{"compound": "dissociation of adsorbed MoO₂F₂ into adsorbed MoOF₂ and O on CO-precovered Mo(110) (10.7 CO per nm²)", "system": "in-plane cell area 1.12 nm²", "method": "harmonic transition-state theory on r2SCAN+rVV10//rev-vdW-DF2", "remark": "the same calculation in rev-vdW-DF2 missed its lab check on clean surfaces' barriers; the layer rearranges into a higher form than its reference, and a lower one may exist; any barrier to entering the layer is left out; may be too fast, as any rise to the separated fragments isn't counted", "log10 of the reaction probability per collision from the gas (300 °C, if the layer doesn't block it)": 0.0}